DFT results

| formula | symmetry | case | theory | result |
|---|---|---|---|---|
| Mg2LiNaCl6 | No. 12 | gap: HSE06, wavelength: 589, thickness: 500 | r2SCAN with independent particles and HSE06's gap | polarization anisotropy of the absorption onset 0.13 eV; linear absorption coefficient at a wavelength of 589 nm 0.00 per μm; independent-particle electronic dielectric constant 2.75; Abbe number V_d 52.4 |
| Zn2CaAs2 | No. 164 | gap: HSE06, wavelength: 589, thickness: 500 | r2SCAN+rVV10 with independent particles and HSE06's gap | polarization anisotropy of the absorption onset 0.18 eV; linear absorption coefficient at a wavelength of 589 nm 1.76 per μm; maximum theoretical power conversion efficiency (PCE) of a solar absorber layer 500 nm thick 17.2 %; independent-particle electronic dielectric constant 10.21 |
| Rh15PdCd7LiO32 | No. 8 | gap: HSE06, wavelength: 589, thickness: 500 | r2SCAN with independent particles and HSE06's gap | polarization anisotropy of the absorption onset 0.04 eV; linear absorption coefficient at a wavelength of 589 nm 11.95 per μm; maximum theoretical power conversion efficiency (PCE) of a solar absorber layer 500 nm thick 25.1 %; independent-particle electronic dielectric constant 6.87 |
| TaS2Cl2 | No. 12 | gap: HSE06, wavelength: 589, thickness: 500 | r2SCAN+rVV10 with independent particles and HSE06's gap | polarization anisotropy of the absorption onset 1.06 eV; linear absorption coefficient at a wavelength of 589 nm 0.00 per μm; maximum theoretical power conversion efficiency (PCE) of a solar absorber layer 500 nm thick 8.6 %; independent-particle electronic dielectric constant 5.64 |
| Li2MgGeO4 | Pmn21 | gap: HSE06, wavelength: 589, thickness: 500 | r2SCAN with independent particles and HSE06's gap | polarization anisotropy of the absorption onset 0.16 eV; linear absorption coefficient at a wavelength of 589 nm 0.00 per μm; independent-particle electronic dielectric constant 2.73; Abbe number V_d 53.4 |
| CaLi2O2 | No. 164 | gap: G0W0, wavelength: 193, thickness: 500 | r2SCAN with independent particles and G0W0's gap | polarization anisotropy of the absorption onset 0.08 eV; linear absorption coefficient at a wavelength of 193 nm 0.00 per μm; maximum theoretical power conversion efficiency (PCE) of a solar absorber layer 500 nm thick 0.0 %; independent-particle electronic dielectric constant 2.84; Abbe number V_d 58.9 |